Calculated properties

At the transition-state theory on rev-vdW-DF2//r²SCAN+rVV10 level, the reaction B(CH3)3(g) → B(CH3)2* + CH3* (dissociative adsorption) at neighbouring atoms of two dimers in one row (bare Si and bare Si) on hydrogen-passivated (2×1) reconstruction of the silicon (001) surface, outside the reaction site (2.36 nm² supercell) (remark: r2SCAN+rVV10 missed its lab check on barriers) shows a log10 of the rate constant of crossing the barrier in s⁻¹ (from the adsorbed state, 400 °C) of 10.7, a log10 of the rate constant of crossing the barrier in s⁻¹ (from the adsorbed state, 600 °C) of 11.2, a log10 of the rate constant of crossing the barrier in s⁻¹ (from the adsorbed state, 800 °C) of 11.5 and a log10 of the rate constant of crossing the barrier in s⁻¹ (from the adsorbed state, 1000 °C) of 11.7. According to transition-state theory on ωB97M-V//r²SCAN+rVV10 with a CCSD(T) cluster correction, the etch step (*Ge)3GeBr + H2O(g) + H2O(g) → (*Ge)3Ge(OH) + HBr(g) + H2O(g) (H2O replacing Br, with a second H2O as the proton's relay) on Ge(111), with one Br on each top Ge atom (1.25 nm² cell) (remark: r2SCAN+rVV10 missed its lab check on barriers; a higher saddle may lie on the way) has a log10 of the rate constant of crossing the barrier in s⁻¹ (from the adsorbed state, 25 °C) of -16.2, a log10 of the rate constant of crossing the barrier in s⁻¹ (from the adsorbed state, 250 °C) of -5.8 and a log10 of the rate constant of crossing the barrier in s⁻¹ (from the adsorbed state, 600 °C) of -0.4. According to transition-state theory on r²SCAN+rVV10, the reaction CH2* → CH* + H* (decomposition of an adsorbed fragment; the group's H moves to a surface Ge atom that is two bonds from its site) bridging the two atoms of one dimer (Ge and Ge) on otherwise clean Si(001)-2×1, with its top layer of Ge (2.36 nm² cell) (remark: this method missed its lab check on barriers) has a log10 of the rate constant of crossing the barrier in s⁻¹ (400 °C) of -5.3, a log10 of the rate constant of crossing the barrier in s⁻¹ (600 °C) of -1.0, a log10 of the rate constant of crossing the barrier in s⁻¹ (800 °C) of 1.7 and a log10 of the rate constant of crossing the barrier in s⁻¹ (1000 °C) of 3.6. At the transition-state theory on HSE06-D3(BJ)//r²SCAN+rVV10 level, the reaction Al-N-H* + TiCl4 → Al-N-TiCl3* + HCl (next cycle's ligand exchange; following N-H* + AlMe3 → N-AlMe2* + CH4 and then N-AlMe2* + NH3 → N-AlMe(NH2)* + CH4 and then N-AlMe(NH2)* + NH3 → N-Al(NH2)2* + CH4; the grafted Al is bonded to one N and two NH2 of the surface) on β-Si3N4(0001) with respective NH2 and NH surface densities of 6.0 and 6.0 nm⁻² (cell area 1.50 nm²) (remark: r2SCAN+rVV10 missed its lab check on barriers; the products lie above the transition state) shows a log10 of the rate constant of crossing the barrier in s⁻¹ (from the adsorbed state, 100 °C) of -2.0, a log10 of the rate constant of crossing the barrier in s⁻¹ (from the adsorbed state, 200 °C) of 1.1, a log10 of the rate constant of crossing the barrier in s⁻¹ (from the adsorbed state, 300 °C) of 3.2 and a log10 of the rate constant of crossing the barrier in s⁻¹ (from the adsorbed state, 400 °C) of 4.6. According to transition-state theory on HSE06-D3(BJ)//r²SCAN+rVV10, the reaction O-H* + O-Y(MeCp)2* → (O)2Y(MeCp)* + MeCpH (later ligand exchange; following O-H* + Y(MeCp)3 → O-Y(MeCp)2* + MeCpH; the grafted Y is bonded to one O and one OH of the surface) on a-SiO2 slab with a surface OH concentration of 4.1 per nm² (cell area 1.45 nm²) (remark: r2SCAN+rVV10 missed its lab check on barriers; one patch of a glass that a learned potential made; the products lie above the transition state) has a log10 of the rate constant of crossing the barrier in s⁻¹ (from the start of the path, 100 °C) of 2.7, a log10 of the rate constant of crossing the barrier in s⁻¹ (from the start of the path, 200 °C) of 4.7, a log10 of the rate constant of crossing the barrier in s⁻¹ (from the start of the path, 300 °C) of 6.0 and a log10 of the rate constant of crossing the barrier in s⁻¹ (from the start of the path, 400 °C) of 7.0. At the transition-state theory on r²SCAN+rVV10 level, the etch step *GaF2 + HF(g) → *GaF2-F + H (on 1 As), where F is shared with Ga (HF splitting its H-F bond; once the site has reacted with 2 HF) on unpassivated GaAs(110) surface (cell area 1.35 nm²) (remark: not checked against measurements; a barrierless path may exist; the molecule first splits at other atoms) shows a log10 of the rate constant of crossing the barrier in s⁻¹ (from an intermediate, 25 °C) of 4.2, a log10 of the rate constant of crossing the barrier in s⁻¹ (from an intermediate, 250 °C) of 7.6 and a log10 of the rate constant of crossing the barrier in s⁻¹ (from an intermediate, 600 °C) of 9.4. At the transition-state theory on RPBE//r²SCAN+rVV10 level, the reaction C2H5* → H* + C2H4(g) (β-hydride elimination; the group's β H atom goes to the In atom that bore the alkyl) at two neighbouring top atoms (In-C2H5 and In-H) on otherwise H-covered InN(0001) (H on three top atoms in four, 1.30 nm² cell) (remark: not checked against measurements; the products lie above the transition state) shows a log10 of the rate constant of crossing the barrier in s⁻¹ (400 °C) of 4.8, a log10 of the rate constant of crossing the barrier in s⁻¹ (550 °C) of 6.3 and a log10 of the rate constant of crossing the barrier in s⁻¹ (700 °C) of 7.3. According to transition-state theory on rev-vdW-DF2//r²SCAN+rVV10, the reaction O-H* + Si2Cl6 → O-Si(SiCl3)Cl2* + HCl (first ligand exchange; SiCl3 = trichlorosilyl) on hydroxylated rutile SnO2(110) with 4.7 terminal OH and 4.7 μ-OH per nm² (1.29 nm² supercell) (remark: r2SCAN+rVV10 missed its lab check on barriers; a barrierless path may exist; sensitive to the slab's thickness) has a log10 of the rate constant of crossing the barrier in s⁻¹ (from the adsorbed state, 300 °C) of 7.9 and a log10 of the rate constant of crossing the barrier in s⁻¹ (from the adsorbed state, 400 °C) of 8.5.